With ωB97X-D3(BJ), we obtain for gaseous Al(O2CH)3⁺ (doublet, rearranged, cation of: tris(formato)aluminium) a shortest Al–O distance of 1.845 Å.
With ωB97X-D3(BJ), we obtain for gaseous Al(O2CH)3⁻ (doublet, rearranged, anion of: tris(formato)aluminium) (remark: the ion is at best metastable) a shortest Al–O distance of 1.781 Å.
Calculations on gaseous Al(OMe)2⁻ (singlet, anion of: dimethoxoaluminium) with ωB97X-D3(BJ) yield a smallest aluminum–oxygen internuclear separation (central atom to ligand) of 1.781 Å, a center-to-ligand d_max(Al–O) of 1.803 Å and a θ_O-Al-O of 100 deg.
With ωB97X-D3(BJ), we obtain for gaseous Al(OiPr)3⁺ (doublet, cation of: triisopropoxoaluminium) a smallest aluminum–oxygen internuclear separation (central atom to ligand) of 1.640 Å, a center-to-ligand d_max(Al–O) of 1.838 Å, a smallest O–Al–O valence angle of 106 deg and a max. bond angle O-Al-O of 140 deg.
With PBE0-D3(BJ), we obtain for gaseous [Al(OH)3]2 a closest Al-O separation between the central atom and its ligands of 1.698 Å, a longest Al–O coordination distance at the Al center of 1.839 Å, an IAO charge on the central Al of 1.47 e, a q_Bader(Al), central atom of 2.55 e and a distance between the two central atoms of 2.794 Å.
With ωB97X-D3(BJ), we obtain for gaseous AlO(OH) (name: hydroxooxoaluminium) a smallest aluminum–oxygen internuclear separation (central atom to ligand) of 1.594 Å, a center-to-ligand d_max(Al–O) of 1.667 Å and a θ_O-Al-O of 178 deg.
Calculations on rhombohedral Al₂O₃ (R3̄c, no. 167) (corundum structure, uniaxial compression along [0001], all other stress components relaxed) with DFT (r2SCAN) (remark: past the first instability in r2SCAN) yield a smallest aluminum–oxygen separation at maximum stress between atoms that were neighbours at zero strain of 1.87 Å and a largest separation of initially neighbouring aluminum and oxygen atoms at the highest stress reached of 1.92 Å.
With ωB97X-D3(BJ), we obtain for gaseous Al(OAc)3⁺ (doublet, rearranged, cation of: tris(acetato)aluminium) a shortest Al–O distance of 1.837 Å.